Calculated properties

Calculations on Ag on Mg's site in MgGeP2 (I-42d) with r²SCAN, against HSE06's band edges yield a donor ionization energy of 1.90 eV, a defect acceptor level above the valence band edge of 0.73 eV, a deepest defect level measured from the nearest band edge of 0.73 eV, a peak emission energy Eem of the defect of 1.25 eV and a defect capture barrier Eb (classical) of 2.90 eV.
With r2SCAN, we obtain for tetragonal LiNi2Ru2CuSi2 (112) (P-4m2, No. 115) (remark: on (112), with the saddle 0.36 eV below the gas) a kinetic barrier to dissociative adsorption of H2O gas with the r2SCAN meta-GGA of 0.00 eV.